DFT results

bare cubic TaN(100), distorted, reaction [C4H9O3P]H* + MoCl5 → [C4H9O3P]MoCl4* + HCl at a full inhibitor layer of butylphosphonic acid (bound by BuPO3H2 → PC4H10O3* + ½ H2; 5.2 per nm²), 1.54 nm² cell, gas at 10 Pa; transition-state theory on r2SCAN+rVV10 (remark: not checked against measurements; each molecule is taken to wait as the bound ion; its electronic state is in doubt; the adsorbed precursor is ionized, so this holds only at about one per cell; the ideal slab's distortion is peculiar to this cell; with estimated vibrations); common logarithm of the net per-site reaction rate in s⁻¹ at 250 °C, competition from other reactions ignored: -15.2; common logarithm of the net per-site reaction rate in s⁻¹ at 400 °C, competition from other reactions ignored: -9.5; common logarithm of the net per-site reaction rate in s⁻¹ at 550 °C, competition from other reactions ignored: -6.3